Calculated properties

- interstitial H in amorphous InGaZnO4 of low density (5.24 g/cm³), mean over sites: HISS + transition-state theory with r²SCAN prefactors (remark: a learned potential made the glass; not checked against measurements; in r2SCAN it would probably ionise first at some sites) log₁₀ Γ (Γ in s⁻¹), minimum-barrier H hop between metal sites, charge -1, T = 100 °C 2.6, log₁₀ Γ (Γ in s⁻¹), minimum-barrier H hop between metal sites, charge -1, T = 250 °C 5.6, log₁₀ Γ (Γ in s⁻¹), minimum-barrier H hop between metal sites, charge -1, T = 400 °C 7.2
- CH3C(O)CHC(CH2)O* + H* formation from acetylacetonate (acac*) on Co/Si-terminated CoSi(100), acac: acetylacetonate: rev-vdW-DF2 d(C–H) at the transition state for the bond being cleaved 1.59 angstrom, magnitude of the TS imaginary frequency with the slab atoms held fixed 868 cm⁻¹, Bader charge on the adsorbate in the transition state (net) -1.61 e, E_ZPE(TS) − E_ZPE(IS) -0.11 eV
- sinoite (disilicon dinitride oxide), arsenic replacing oxygen (As_{O}): DD-RSH-CAM d_min(As–N), q = +3 2.08 angstrom, off-center displacement of As (charge state +3) 2.03 angstrom, d_min(As–N), q = +2 2.13 angstrom, off-center displacement of As (charge state +2) 1.39 angstrom, d_min(As–Si), q = +1 2.22 angstrom, off-center displacement of As (charge state +1) 1.11 angstrom
- thermal atomic layer deposition of Al3Ti from sequential pulses of TiCl4, Al(N(CH3)2)3 and H2 on the Al-terminated Al3Ti(110) surface, doses: 10 Pa for 2 s then 100 Pa for 10 s then 100 Pa for 10 s, with 5 s purges: a mean-field microkinetic model on r²SCAN+rVV10//rev-vdW-DF2 (worse than guessing on published processes) (remark: this model missed its lab check; saturation is unsure, as dense layers rebuild the surface; no growth of Al3Ti, with solid TiC favoured; that may be false, as this functional puts deposition too far uphill; not yet steady) net per-cycle Al growth at 100 °C 0.00 atoms/nm², net per-cycle Ti growth at 100 °C 0.00 atoms/nm²
- vapor-phase conversion of Rh(CH2CHCH2)(CO)2 and Zn(C2H5)2 into Rh(C2H5)(CO)2 and Zn(CH2CHCH2)(C2H5) by exchange of ligands: ωB97X-D3(BJ) entropy change of the reaction at 298 K and 1 bar 13.8 J/(mol K), zero-point energy difference (products minus reactants) -4.5 kJ/mol
- short-circuited thin-film capacitor of (001)-oriented P4mm PbTiO3 contacted by the SrO planes of two SrRuO3(001) electrodes, 9 cation planes thick, ending in TiO2, cubic perovskite SrRuO3 strained to fit the film, abrupt single-domain model, polarity named as it started: r²SCAN+rVV10 (remark: not checked against measurements; the film is so thin that its interfaces distort its middle; the film lost most of its polarization as it relaxed; sensitive to spin) normal component of the electric field within the film (negative if directed against the polarisation) -0.2 MV/cm
- isolated neutral P–Tc diatomic system, lowest state found, referenced to the free atoms: scalar-relativistic CCSD(T) (remark: not checked against measurements) E_int at R = 1.8 Å -1.426 eV, E_int at R = 2 Å -2.575 eV
- amorphous HfO2 with 6.7 OH per nm², reaction [C2H5S]* + HfCl4 → Cl* + [C2H5S]HfCl3 at a full inhibitor layer of ethanethiol (bound by EtSH + OH* → C2H5S* + H2O; 3.3 per nm²), less one molecule per cell,, 1.19 nm² cell, gas at 10 Pa: transition-state theory on optB88-vdW//r²SCAN+rVV10 (remark: not checked against measurements; from a constrained structure, not a true saddle; in the adsorbed product the ligand only bridges to the surface; one patch of a glass that a learned potential made; the true top may be higher; with estimated vibrations) lg(r_net / s⁻¹) per site, competing pathways excluded, T = 150 °C -5.2, lg(r_net / s⁻¹) per site, competing pathways excluded, T = 250 °C -0.4, lg(r_net / s⁻¹) per site, competing pathways excluded, T = 350 °C 2.8
- Rh(cod) adsorbed on Rh(111), cod: 1,5-cyclooctadiene: RPBE//rev-vdW-DF2 (remark: the same calculation in rev-vdW-DF2 missed its lab check) ΔEf (vs. Rh(s), CH4(g), H2(g)) 9.04 eV
- A-type lanthana, hydrogen in an interstitial position adjacent to a vacancy on the lanthanum sublattice (H_{i}–V_{La}), charge -2, atom: O with 3 La at 2.29 to 2.33 Å, 2.5 Å from the defect: r2SCAN QTAIM atomic charge of O in the ground state -1.34 e, change in O Bader charge relative to the perfect crystal 0.02 e
- β-Si3N4(0001) functionalized with NH2 at 6.0/nm² and NH at 6.0/nm², band of the Si-N stretch of NH2 bonded to Si (mixed with the motion of the slab's own bonds; skeletal bend at Si bonded to four N; 9 modes per cell), 1.5 nm² supercell: PBEsol (remark: not checked against measurements; rough, from few k-points) in-plane infrared intensity Ix + Iy per cell 400 km/mol
- orthorhombic SrAg2 (space group Imma, orthorhombic), crystal structure from r²SCAN, cell edges a, b, c in order of increasing length: HSE06 + Boltzmann transport with a constant mean free path (remark: not checked against measurements) relative resistivity change in a transverse magnetic field (orbital effect, averaged over three axes, B times mean free path of 100 T nm) 2.2 %, relative resistivity change in a transverse magnetic field (orbital effect, averaged over three axes, B times mean free path of 1000 T nm) 51 %, longitudinal orbital magnetoresistance Δρ/ρ at Bℓ = 100 T nm, averaged over three axes 1.3 %, longitudinal orbital magnetoresistance Δρ/ρ at Bℓ = 1000 T nm, averaged over three axes 18 %